Computed values

Task: estimate the HSE06 result for Ga5Al3P5As3 [P1].
Answer: calculated largest energy gap near the Fermi level 1.172 eV and calculated energy separation between the highest filled and lowest empty states 1.172 eV

Q: What does r2SCAN give for RbCdIrCl6 [P312]?
A: The calculated largest energy gap near the Fermi level is 2.622 eV and the calculated energy separation between the highest filled and lowest empty states is 2.622 eV.